tetragonal Fe1 Ir1 Nb14 (P4/mmm); r²SCAN+SOC; m_orb(Fe) for M ∥ c 0.061 μ_B; orbital magnetic moment of iron with spins along [110] 0.063 μ_B; orbital magnetic moment of iridium with spins along [110] 0.013 μ_B
triclinic Co7 Fe1 Ni4 (P-1); r²SCAN+SOC; orbital moment per Fe atom for M ∥ [−0.72 −0.58 1] 0.054 μ_B; orbital moment per Fe atom for M ∥ [−0.20 1 0.24] 0.050 μ_B
tetragonal Co1 Ir6 Ru1 (P4/mmm); r²SCAN+SOC; Co orbital moment for magnetization along the a axis 0.079 μ_B; Ru orbital moment for magnetization along the a axis 0.020 μ_B; m_orb(Co) for M ∥ c 0.062 μ_B; m_orb(Ru) for M ∥ c 0.011 μ_B
FeRh2Cu2 (R-3m); r²SCAN+SOC; m_orb(Fe) for M ∥ c 0.067 μ_B; m_orb(Rh) for M ∥ c 0.045 μ_B; Fe orbital moment for magnetization along the a axis 0.054 μ_B; Rh orbital moment for magnetization along the a axis 0.069 μ_B; Cu orbital moment for magnetization along the a axis 0.002 μ_B
Ti2MnNiPt2Ga2 (P-4m2); r²SCAN+SOC; orbital magnetic moment of titanium with spins along the b axis 0.006 μ_B; orbital magnetic moment of manganese with spins along the b axis 0.023 μ_B; orbital magnetic moment of nickel with spins along the b axis 0.016 μ_B; Ti orbital moment for magnetization along the a axis 0.004 μ_B; Mn orbital moment for magnetization along the a axis 0.021 μ_B
tetragonal Mn2 Ti3 W1 (P4/mmm); r²SCAN+SOC; m_orb(Mn) for M ∥ c 0.005 μ_B; Mn orbital moment for magnetization along the a axis 0.004 μ_B
tetragonal As2 Ca1 Fe1 Rh1 (I-4m2); r²SCAN+SOC; orbital magnetic moment of iron with spins along [1 −1 0] 0.069 μ_B; m_orb(Fe) for M ∥ c 0.047 μ_B
tetragonal Fe3 Mn1 V4 (P4/mmm); r²SCAN+SOC; m_orb(Mn) for M ∥ c 0.011 μ_B; Mn orbital moment for magnetization along the a axis 0.011 μ_B
NiRh4Pd (P4/mmm); r²SCAN+SOC; m_orb(Pd) for M ∥ c 0.031 μ_B; orbital magnetic moment of palladium with spins along [110] 0.020 μ_B
tetragonal Co1 Ru1 Zr2 (P4/mmm); r²SCAN+SOC; m_orb(Zr) for M ∥ c -0.010 μ_B; Zr orbital moment for magnetization along the a axis -0.008 μ_B
FeIr3 (I4/mmm); r²SCAN+SOC; m_orb(Fe) for M ∥ c 0.076 μ_B; Fe orbital moment for magnetization along the a axis 0.102 μ_B
tetragonal Co1 Pt1 Rh6 (P4/mmm); r²SCAN+SOC; m_orb(Co) for M ∥ c 0.061 μ_B; Co orbital moment for magnetization along the a axis 0.068 μ_B